DFT results

Cu1 Gd1 O3 [Pnma, no. 62]
functional: r2SCAN
formation energy per atom: -2.21 eV per atom

Ag1 B1 F5 [C2/c, no. 15]
functional: r2SCAN
formation energy per atom: -2.32 eV per atom

Au1 O4 P1 [C2/c, no. 15]
functional: r2SCAN
formation energy per atom: -1.44 eV per atom

C1 Ca1 N2 [R-3m, no. 166]
functional: r2SCAN
formation energy per atom: -1.02 eV per atom
observed: formation enthalpy = -352 kJ/mol (298 K)

K2Li(NH2)3 [P42/m]
functional: r2SCAN
formation energy per atom: -0.48 eV per atom

Ca1 Co2 Si2 [I4/mmm, no. 139]
functional: r2SCAN
formation energy per atom: -0.55 eV per atom

La1 O3 Yb1 [Pnma, no. 62]
functional: r2SCAN
formation energy per atom: -3.58 eV per atom

Mg1 S4 Zn3 [Pm, no. 6]
functional: r2SCAN
formation energy per atom: -1.14 eV per atom

Suzuki-type Na₆CdCl₈
functional: r2SCAN
formation energy per atom: -1.96 eV per atom

Au2 S4 Si1 Sr1 [I222, no. 23]
functional: r2SCAN+rVV10
formation energy per atom: -0.92 eV per atom

Ag1 Bi1 S2 [R-3m, no. 166]
functional: r2SCAN
formation energy per atom: -0.31 eV per atom
observed: Ag1 Bi1 S2 (phase not stated): formation enthalpy = -118.6 kJ/mol (298 K, EMF)

Ag1 Ga1 Ge1 Se4 [I-4, no. 82]
functional: r2SCAN+rVV10
formation energy per atom: -0.43 eV per atom

Ir3Ge7 [Im-3m]
functional: r2SCAN
formation energy per atom: -0.23 eV per atom

NdOBr [P4/nmm]
functional: r2SCAN
formation energy per atom: -3.17 eV per atom

cubic K2LiAlF6 [Fm-3m]
functional: r2SCAN
formation energy per atom: -3.49 eV per atom

parakeldyshite (Na₂ZrSi₂O₇) [P-1, no. 2]
functional: r2SCAN
formation energy per atom: -3.00 eV per atom
observed: formation enthalpy = -865.93 kcal/mol (298 K)